DFT results

[PET-OMAD-S (machine-learned potential)] stannite ZnCu2GeSe4, Sn_Se center, 1/16 substitution: substitutional energy = 1.75 eV
[r2SCAN meta-GGA] Sn2IrZr6 [P-62m, hexagonal], Ga_Sn center, 1/6 substitution: length of lattice vector a = 8.013 Å, c = 3.525 Å, average nearest-neighbor distance at the 9-coordinate dopant site = 2.969 Å, per-atom volume change ΔV/V_0 = -1.068 %
[HISS] (10-10)-oriented Al6CoGe2 surface [P-62m, hexagonal], 17.2 Å thin film (remark: doubtful: it includes the strain energy of another functional's geometry): surface energy per unit area = 0.83 J m-2
[DFT (PBEsol)] ordered AgSn0.5Ge0.5SiP3 [P1, triclinic]: average DOS within approximately ±0.4 eV of the Fermi level = 0.135 states/eV per atom, Voigt–Reuss–Hill shear modulus = 33.37 GPa, polycrystalline Young's modulus (Hill) = 88.14 GPa, ω_max(Γ) of the simulation cell = 495.1 cm^-1, excess enthalpy over a mechanical mixture of Cm AgGeSiP3 and Cm AgSnSiP3 = 3.466 meV per atom, VRH Poisson's ratio = 0.321
[r2SCAN meta-GGA] Ni8YLa3 [Cm, monoclinic], neutral V_Ni center (site 4 of 4), 36-atom simulation cell: average DOS within approximately ±0.4 eV of the Fermi level = 0.661 states/eV per atom
[MS-PBEl] Y5LaSb6 [C2/m, monoclinic] (remark: doubtful: it includes the strain energy of another functional's geometry): enthalpy of formation = -1.23 eV per atom
[PET-OMAD-S (machine-learned potential)] Ga7Zn5La [C2, monoclinic], neutral V_Zn center (next to 7 Ga and 3 Zn), vs. pure elements, 26 atoms/cell: formation energy E_f = -0.23 eV
[r2SCAN meta-GGA] ordered Hf0.2Ti0.8C [I4/mmm, tetragonal]: cell volume per atom = 10.7 A^3/atom
[r2SCAN meta-GGA] D022 VPd3 [I4/mmm]: length of lattice vector a = 3.855 Å, c = 7.785 Å [experimental value: a = 3.847, c = 7.753 Å (D022)]
[r²SCAN+D3(BJ)] KN2O2SF5 [P21/m], P substituting for S, 1 in 4: total magnetization of the cell = 1 μB, largest local spin magnetic moment μ_spin = 0.363 μB
[DFT (PBEsol)] Ga5AlP4Sb2 [Pmm2], Ge substituting for P (next to 4 Ga), 1 in 8: theoretical ε(lowest unoccupied) − ε(highest occupied) = 0.000 eV
[BEEF-vdW] NbCuAl [I4mm], (100) surface, 8.6 Å film (remark: doubtful: it includes the strain energy of another functional's geometry): surface energy per unit area = 2.15 J m-2
[DFT-LDA] MgCd2STe2 [P3m1], Hg substituting for Cd (next to 3 S and 1 Te), 1 in 8 (remark: doubtful: it includes the strain energy of another functional's geometry): substitutional energy = 0.74 eV
[HSE06 hybrid DFT] (110)-oriented Ru5ZrSc4 surface [P4/mmm, tetragonal], 6.8 Å thin film: work function Φ = 4.26 eV
[r2SCAN meta-GGA] Al3AuNiPdHf3 [P3, trigonal], neutral Pd_Hf center, 27-atom simulation cell: average DOS within approximately ±0.4 eV of the Fermi level = 0.527 states/eV per atom
[DFT (PBEsol)] In2GaAs3 [R3], Al substituting for Ga (site 1 of 2), 1 in 4: substitutional energy = -0.27 eV